{"compound": "Al2BPAs2", "space_group": "P3m1", "method": "PET-OMat-S (machine-learned potential)", "remark": "without LO-TO splitting", "highest-frequency Γ mode without LO–TO splitting [cm^-1]": 636}
{"compound": "tetragonal ZrNi5As", "space_group": "P4/mmm", "method": "optB86b-vdW", "average DOS within approximately ±0.4 eV of the Fermi level [states/eV per atom]": 0.435}
{"compound": "cubic CdZrF6 (cadmium hexafluorozirconate)", "space_group": "Fm-3m", "system": "F_{i}^{×}, 32-atom cell", "method": "DFT (r2SCAN)", "displacement d_max of the most displaced host atom [Å]": 0.020}
{"compound": "MgZr2In", "space_group": "I4/mmm", "system": "neutral N interstitial, 32-atom cell", "method": "DFT-PBEsol", "average DOS within approximately ±0.4 eV of the Fermi level [states/eV per atom]": 0.798}
{"compound": "Ti2NbB4", "space_group": "Immm", "system": "neutral B vacancy (3-fold site), 35-atom cell, from the pure elements", "method": "hybrid DFT (HSE06)", "remark": "doubtful: it includes the strain energy of another functional's geometry", "defect formation energy [eV]": 3.1}
{"compound": "hexagonal Hf4GeC2Bi", "space_group": "P-6m2", "system": "V_{C}^{×}, 32-atom cell", "method": "DFT (r2SCAN)", "average DOS within approximately ±0.4 eV of the Fermi level [states/eV per atom]": 0.449}
{"compound": "triclinic HfZr3Nb2V2N8", "space_group": "P1", "method": "DFT (r2SCAN)", "average distance from Zr to its 6 nearest neighbors [Å]": 2.227}
{"compound": "TaTi5O12", "space_group": "C2/m", "system": "neutral O vacancy (site 2 of 5), 36-atom cell", "method": "DFT-PBEsol", "average DOS within approximately ±0.4 eV of the Fermi level [states/eV per atom]": 0.505}
{"compound": "tetragonal Hf3Au5", "space_group": "P4/mmm", "system": "(110) surface, 12.4 Å film", "method": "TM", "average DOS within approximately ±0.2 eV of the Fermi level [states/eV per atom]": 0.580}
{"compound": "orthorhombic In2AlAs3", "space_group": "Cmc2_1", "system": "(110) surface, 8.2 Å film", "method": "DFT-PBEsol", "surface energy per unit area [J m-2]": 0.5}
{"compound": "monoclinic SrAs3 (strontium triarsenide)", "space_group": "C2/m", "method": "DFT (LDA)", "average DOS within approximately ±0.4 eV of the Fermi level [states/eV per atom]": 0.163}
{"compound": "orthorhombic Ga2AlAs3", "space_group": "F222", "method": "SevenNet-0 (machine-learned potential)", "mean atomic volume [Å³ per atom]": 19}
{"compound": "AgAlS2O8", "space_group": "C2/m", "method": "HSE06+BSE", "binding energy Eb of the lowest-energy direct exciton [eV]": 2.717, "n_BSE(589 nm)": 1.623}
{"compound": "Hf3Ti2Se9Te", "space_group": "P3m1", "system": "neutral H interstitial, 45-atom cell, from the pure elements", "method": "optB88-vdW", "remark": "doubtful: it includes the strain energy of another functional's geometry", "defect formation energy [eV]": 0.8}
{"compound": "monoclinic PbCd3S4", "space_group": "Cm", "system": "(010) surface, 6.3 Å film", "method": "DFT (LDA)", "calculated minimum vertical band gap [eV]": 1.694}
{"compound": "chalcopyrite CuBSe2", "space_group": "I-42d", "system": "(110) surface, 9.3 Å film", "method": "TASK", "electron affinity (EA) [eV]": 3.4}
{"compound": "Y2In3Al3N8", "space_group": "P-4", "system": "neutral Y vacancy (site 2 of 2), 32-atom cell", "method": "BLYP", "calculated occupied-unoccupied gap [eV]": 0.047}
{"compound": "tetragonal ZrTi4Fe5", "space_group": "P4/mmm", "method": "DFT (r2SCAN)", "a-axis lattice constant [Å]": 2.980, "c [Å]": 14.96, "crystallographic density Dx [g/cm3]": 7.024, "mean NN distance [Å]": 2.566, "min. internuclear distance [Å]": 2.543}
{"compound": "Mg2AgGa8", "space_group": "P4/mmm", "system": "neutral Ga vacancy (site 2 of 3), 33-atom cell, from the pure elements", "method": "DFT-PBEsol", "defect formation energy [eV]": 0.6}
{"compound": "cubic CdSe (cadmium selenide)", "space_group": "Fm-3m", "system": "Pt_{Cd}, 1 in 27", "method": "DFT-PBEsol", "substitution energy [eV]": 0.6}
{"compound": "tetragonal RhCu2Al3", "space_group": "P4/mmm", "system": "Si_{Al} (next to 6 Al, 4 Cu and 4 Rh), 1 in 12", "method": "hybrid DFT (HSE06)", "average DOS within approximately ±0.4 eV of the Fermi level [states/eV per atom]": 0.277}
{"compound": "tetragonal Hf3Ge2", "space_group": "P4/mbm", "system": "La_{Hf} (4-fold site), 1 in 18", "method": "mBEEF", "remark": "doubtful: it includes the strain energy of another functional's geometry", "substitution energy [eV]": 2.0}
{"compound": "monoclinic TiNbCN", "space_group": "C2/m", "system": "Mn_{Ti} (next to 5 C and 1 N), 1 in 12", "method": "r2SCAN+rVV10", "remark": "doubtful: it includes the strain energy of another functional's geometry", "substitution energy [eV]": 3.0}
{"compound": "Ag3MnF7", "space_group": "Cm", "method": "PET-OMat-S (machine-learned potential)", "incompressibility [GPa]": 29}
{"compound": "Hf4Pt3Au", "space_group": "Pm", "system": "Hg substituting for Au, 1 in 4", "method": "DFT (LDA)", "remark": "doubtful: it includes the strain energy of another functional's geometry", "substitution energy [eV]": 1.0}
{"compound": "tetragonal BaLa4FeCu4O13", "space_group": "P4/m", "system": "V_{O}^{×} (next to 1 Cu and 1 Fe), 46-atom cell", "method": "DFT (r2SCAN)", "avg. 1NN radial relaxation around the defect (+ outward, − inward) [Å]": 0.022, "displacement d_max of the most displaced host atom [Å]": 0.216}
{"compound": "trigonal TaNbW4", "space_group": "P-3m1", "system": "(10-10) surface, 11.7 Å film", "method": "r2SCAN+SOC", "calculated energy band gap [eV]": 0.0}
{"compound": "tetragonal CoCu2", "space_group": "I4/mmm", "system": "(001) surface, 11.0 Å film", "method": "DFT-PBEsol", "calculated energy band gap [eV]": 0.0}
{"compound": "triclinic Pd4CdGa", "space_group": "P1", "method": "PET-OMat-S (machine-learned potential)", "energy relative to the composition-weighted average of Pd2Cd and Pd2Ga in their C2/m forms [meV atom⁻¹]": 3.438}
{"compound": "B2 ruthenium aluminide", "system": "Sb_{Ru}, 1 in 16", "method": "r2SCAN+rVV10", "remark": "doubtful: it includes the strain energy of another functional's geometry", "substitution energy [eV]": 1.5}
{"compound": "Y5AgSe2S2", "space_group": "C2/m", "method": "DFT-PBEsol", "heat of formation [eV/atom]": -1.7}
{"compound": "Nb4O5", "space_group": "P42/nmc", "method": "r2SCAN+SOC", "average DOS within approximately ±0.4 eV of the Fermi level [states/eV per atom]": 0.293}